DFT results

- Sb4GaNAs4 (space group I-4): AM05 electronic density of states near the Fermi level (within about 0.2 eV) 0.214 states/eV per atom
- InAl₂SbAs₂ (space group Immm): PBEsol+SOC electronic density of states near the Fermi level (within about 0.2 eV) 0.461 states/eV per atom
- Cd₃Zn₂STe₄ (space group Cm), -1.2% (010) biaxial strain: HISS mean atomic volume 30 Å^3/atom
- Ti2AlN (space group P63/mmc), +2.25% shear strain between [0001] and [11-20]: GGA-PBEsol electron-phonon resistivity at 300 K 19 μΩ-cm; vs experiment: unstrained Ti2AlN (MAX phase, P63/mmc): resistivity 35.002 μΩ cm (polycrystal, conductivity of a pellet)
- Cd2HgS2Te (space group Imm2), -1.5% biaxial strain in the (010) plane: HSE (remark: without LO-TO splitting) highest optical phonon frequency at Γ 278 cm⁻¹
- LaInO₃ (space group Imma): GGA-PBEsol modulus of rigidity (Hill average) 48.65 GPa, aggregate Young's modulus Y (VRH) 131.4 GPa, ν_VRH 0.351, longitudinal sound velocity vl (polycrystalline) 5.441 km s⁻¹, aggregate shear-wave velocity VS 2.608 km s⁻¹
- V₆AlZn (space group Amm2): HSE (remark: doubtful: it includes the strain energy of another functional's geometry) ΔEf -0.1 eV/atom
- Sn2Ge2Te5Se3 (space group P1): r²SCAN (remark: doubtful: it relaxed to a cell whose proportions differ from the given one's by over 8%) conduction-band effective mass 0.14 m₀
- CaRuZn₂ (space group P4/mmm): HSE elastic constant C13 57.21 GPa, elastic constant C33 102.2 GPa, elastic constant C44 54.06 GPa, ν_VRH 0.267
- LaCd₅ (space group P6/mmm), cell parameters taken from LaAg₅: r²SCAN ρλ along the c-axis 15.22 10⁻¹⁶ Ω m²
- SrAgSCl (space group P4/nmm), uniaxially strained by +1.2% along [001]: r²SCAN+D3(BJ)-ATM softest optical mode frequency at q = 0 (negative if unstable) 43.42 cm⁻¹, mean clamped-ion dielectric constant 5.090, directionally averaged long-wavelength refractive index 2.256
- K₂SnHfSe₄ (space group P2/m): HISS+SOC computed minimum direct band gap 0.887 eV, hole effective mass (harmonic mean over directions) 0.297 m₀
- Ba₂ScO₃Cl (space group P4/nmm): AM05 conduction-band effective mass 0.61 m₀
- LaZrPO₆ (space group P312): MACE-MPA-0 (machine-learned potential) modulus of rigidity (Hill average) 59.52 GPa, aggregate Young's modulus Y (VRH) 156.5 GPa, elastic constant C11 257.8 GPa, elastic constant C12 127.9 GPa, elastic constant C13 79.93 GPa, elastic constant C33 198.4 GPa
- LiLuSi₂O₆ (space group R-3): r²SCAN+D3(BJ)-ATM ΔEf -3.0 eV/atom
- BaCdO₂ (space group P3₁21), cell parameters taken from BaZnO₂: mBEEF computed band gap 2.6 eV
- Pb₂CdSe₂Te (space group P-3m1): rSCAN ΔEf -0.6 eV/atom
- ordered In₀.₅Al₀.₅Sb (space group R3m), -0.75% (0001) biaxial strain: PET-OMAD-S (machine-learned potential) mean atomic volume 31 Å^3/atom
- In₆P₄SbAs (space group Cm): LDA computed band gap 0.0 eV
- LuAgSeTe (space group R-3m): PET-OMat-S (machine-learned potential) elastic constant C44 25.01 GPa, ν_VRH 0.369, longitudinal sound velocity vl (polycrystalline) 3.161 km s⁻¹, aggregate shear-wave velocity VS 1.442 km s⁻¹, Debye temperature from elastic constants 162.1 K
- CO₂ (space group C2), -3% (001) biaxial strain, out-of-plane dimension fixed: GGA-PBEsol computed band gap 7.9 eV
- Zn3Al (space group C2/m), +2% biaxial strain in the (010) plane: GGA-PBEsol (remark: without LO-TO splitting) highest optical phonon frequency at Γ 264 cm⁻¹
- ordered Mo₀.₂₅W₀.₇₅C (space group Cm): GGA-PBEsol mean bond length at the W site for 5-fold coordination 2.130 Å, mean bond length at the Mo site for 5-fold coordination 2.138 Å
- N₃Cl (space group Cmc2₁), 8 GPa: LDA computed minimum direct band gap 1.357 eV